DFT results

When the neutral Hf self-interstitial in In2HfSe3 (space group P21/m) (48 atoms per supercell, pure elements as reference) is calculated with rVV10, the defect formation energy is 1.52 eV.
We ran BEEF-vdW on a neutral Pd vacancy (site 5 of 5) in Pd12AuIn3 (space group P4/mmm) (32-atom cell, from the pure elements) (remark: doubtful: it includes the strain energy of another functional's geometry) and found that its defect formation energy is 0.80 eV.
When a neutral O interstitial in Sr2ScNbO6 (space group C2/m) (30-atom cell, from the pure elements) is calculated with r²SCAN+rVV10 (remark: doubtful: it includes the strain energy of another functional's geometry), the defect formation energy is 0.93 eV.
We ran r²SCAN on a neutral missing Co atom in Fe2CoPt9 (space group P4/mmm) (48 atoms per supercell, pure elements as reference) (remark: not the ground state) and found that its defect formation energy is 0.95 eV.
We ran MS-PBEl on a neutral Ni-on-Si antisite (site 2 of 2) in Zr2NiSi3 (space group Fmmm) (24-atom cell, from the pure elements) (remark: doubtful: it includes the strain energy of another functional's geometry) and found that its defect formation energy is 0.17 eV.
When neutral antisite Fe on the Mg sublattice in MgFe2 (space group Fd-3m) (Mg-rich case, periodic cell with 24 atoms) is calculated with SevenNet-l3i5 (machine-learned potential), the defect formation energy is -0.24 eV.
When neutral antisite Te on the Se sublattice (site 3 of 3) in TiMoSe3Te (space group P3m1) (24 atoms per supercell, pure elements as reference) is calculated with SevenNet-l3i5 (machine-learned potential) (remark: doubtful: it includes the strain energy of another functional's geometry), the defect formation energy is 0.76 eV.
We ran SevenNet-l3i5 (machine-learned potential) on neutral antisite Cd on the Zn sublattice (site 1 of 5) in Cd3Zn5Se8 (space group Pmm2) (32 atoms per supercell, pure elements as reference) and found that its defect formation energy is 0.21 eV.
We ran PET-OMat-S (machine-learned potential) on a neutral missing As atom (3-fold site) in AlB5P4As2 (space group P3m1) (36 atoms per supercell, pure elements as reference) and found that its defect formation energy is 2.38 eV.
We ran HSE06 on a neutral missing H atom (next to 6 H and 3 Lu) in LuH3 (space group P-3c1) (H-rich case, periodic cell with 24 atoms) (remark: doubtful: it includes the strain energy of another functional's geometry) and found that its defect formation energy is 1.04 eV.
We ran PBEsol on a neutral missing P atom in CeNi2P2 (space group I4/mmm) (25 atoms per supercell, pure elements as reference) and found that its defect formation energy is 2.76 eV.
We ran PBEsol on neutral antisite Y on the Ra sublattice in Ra2YMoO6 (space group Fm-3m) (30 atoms per supercell, pure elements as reference) (remark: doubtful: the cell's symmetry or starting geometry may have kept it from a lower structure) and found that its defect formation energy is 1.59 eV.
We ran BEEF-vdW on a neutral Fe interstitial in Ba3Fe3Si2TaO14 (space group P321) (46-atom cell, from the pure elements) (remark: not the ground state; doubtful: it includes the strain energy of another functional's geometry) and found that its defect formation energy is 1.36 eV.
When a neutral missing Ta atom (site 2 of 7) in Ta7NbC4 (space group P3m1) (48 atoms per supercell, pure elements as reference) is calculated with PBEsol, the defect formation energy is 5.44 eV.
When a neutral missing Pd atom (site 1 of 2) in CaYPd6 (space group P-6m2) (24 atoms per supercell, pure elements as reference) is calculated with HSE06 (remark: doubtful: it includes the strain energy of another functional's geometry), the defect formation energy is 1.34 eV.
We ran SevenNet-l3i5 (machine-learned potential) on a neutral missing Mg atom (site 2 of 5) in Mg12PdIn3 (space group P4/mmm) (32 atoms per supercell, pure elements as reference) and found that its defect formation energy is 0.63 eV.
We ran vdW-DF2 on a neutral S vacancy (site 6 of 7) in ZrMo3S7Te (space group P3m1) (36-atom cell, from the pure elements) (remark: doubtful: it includes the strain energy of another functional's geometry) and found that its defect formation energy is 2.92 eV.
We ran PBEsol on the neutral Se self-interstitial in ZrTi3C2Se2 (space group P3m1) (32 atoms per supercell, pure elements as reference) and found that its defect formation energy is 6.36 eV.
When a neutral missing Zr atom in ZrPtS3Te (space group P3m1) (24 atoms per supercell, pure elements as reference) is calculated with r²SCAN+rVV10, the defect formation energy is 8.80 eV.
When a neutral missing Nb atom in 2H-NbTe2 (Te-rich case, periodic cell with 24 atoms) is calculated with rVV10, the defect formation energy is 1.03 eV.
When neutral antisite vanadium on the Fe sublattice in V2MoFe (space group P4/mmm) (32 atoms per supercell, pure elements as reference) is calculated with PBEsol, the defect formation energy is 0.05 eV.
When a neutral Ti vacancy in TiRuSi (space group Pnma) (24-atom cell, from the pure elements) is calculated with rMS-RPBEl (remark: doubtful: it includes the strain energy of another functional's geometry), the defect formation energy is 4.26 eV.
When a neutral missing Sn atom (site 1 of 2) in PbSn4Te5 (space group C2/m) (30 atoms per supercell, pure elements as reference) is calculated with PBEsol, the defect formation energy is 0.93 eV.
We ran r²SCAN on a neutral S vacancy (site 1 of 8) in NbW4S8Se2 (space group Cm) (30-atom cell, from the pure elements) (remark: doubtful: it includes the strain energy of another functional's geometry) and found that its defect formation energy is 3.25 eV.
When a neutral missing O atom (next to 1 Al and 1 Si) in CTAS (Ca3Al3Si2TaO14) (46 atoms per supercell, pure elements as reference) is calculated with r²SCAN+rVV10, the defect formation energy is 6.28 eV.
When the neutral Au self-interstitial in Mg3Au12In (space group P4/mmm) (32 atoms per supercell, pure elements as reference) is calculated with PET-MAD-S 1.6 (machine-learned potential), the defect formation energy is 2.19 eV.
We ran r²SCAN on a neutral missing Sr atom in Sr2ZrTiO6 (space group C2/m) (30 atoms per supercell, pure elements as reference) and found that its defect formation energy is 9.59 eV.
We ran r²SCAN on neutral H at an interstitial site in Mg2Hf2Ti (space group I4/mmm) (25 atoms per supercell, pure elements as reference) and found that its defect formation energy is -0.71 eV.
We ran PBEsol on neutral antisite Te on the Se sublattice in Cd6SSe2Te3 (space group Pmm2) (24 atoms per supercell, pure elements as reference) and found that its defect formation energy is 0.37 eV.
We ran PET-OMat-S (machine-learned potential) on a neutral Ga vacancy (site 1 of 4) in InGa2AsSb2 (space group Pm) (24-atom cell, from the pure elements) and found that its defect formation energy is 1.80 eV.
When neutral antisite Se on the Si sublattice in ThSiSe (space group I4/mmm) (30 atoms per supercell, pure elements as reference) is calculated with r²SCAN+D4 (remark: doubtful), the defect formation energy is -1.76 eV.
When a neutral U vacancy in UAsSb (space group P4/nmm) (24-atom cell, from the pure elements) is calculated with r²SCAN (remark: doubtful: it includes the strain energy of another functional's geometry), the defect formation energy is 4.35 eV.